formula & symmetry & case & theory & result \\
\hline
Ir2SnSb4Te & Pnnm, #58 & (1 0 0) surface plane & r2SCAN meta-GGA & work function φ 4.78 eV \\
Ag2ZnGeS4 & P-42m, #111 & - & r2SCAN meta-GGA & mean atomic volume 21.4 A^3/atom \\
BaScSi & P4/nmm, #129 & - & r2SCAN+rVV10 & K_0 41 GPa \\
BaInTiNbO6 & R3m, #160 & - & r2SCAN+rVV10 & mean atomic volume 13.2 A^3/atom \\
MgTaVRh3Sb3 & Cm, #8 & - & SCAN & density ρ 9.14 g/cm^3 \\
Ba2AuO4 & I4/mmm, #139 & (2 1 1) surface plane & r2SCAN meta-GGA & surface energy per unit area 0.77 J/m² \\
AgCd2InS4 & Cm, #8 & - & Boltzmann equation in r2SCAN+rVV10 & ratio of coherence conductivity κ_c to total lattice thermal conductivity κ_L at room temperature (BTE with the r2SCAN functional) 9.47 %; lattice thermal conductivity anisotropy ratio κ_max/κ_min at room temperature (BTE, r2SCAN) 1.59; lattice thermal conductivity along the least conductive direction at room temperature (BTE, r2SCAN) 0.95 W/(m·K); mean phonon Γ/ω at room temperature (r2SCAN BTE) 3.31 %; Tr(κ_L)/3 at room temperature from DFT (r2SCAN) and the Boltzmann transport equation 1.14 W/(m·K) \\
Ba4Au3Sn20 & R3m & - & r2SCAN meta-GGA & density ρ 6.71 g/cm^3; energy relative to competing phases 35 meV/atom; cohesive energy of the solid 3.45 eV/atom; electronic DOS g(E_F) 0.32 per eV per atom \\
VReS4 & Pmma & - & r2SCAN+rVV10 & density ρ 5.85 g/cm^3; cohesive energy of the solid 5.07 eV/atom \\
Li5Mn4Ga5CrTe15 & Cm & - & r2SCAN meta-GGA & calculated electronic band gap 0.28 eV \\
Ti6Os5Cd & P4/mmm, #123 & - & DFT (PBEsol) & net spin moment 0.00 μB/atom \\
PtTiO4 & Cmmm, #65 & - & r2SCAN+U & shear modulus G 95 GPa; Young modulus 254 GPa \\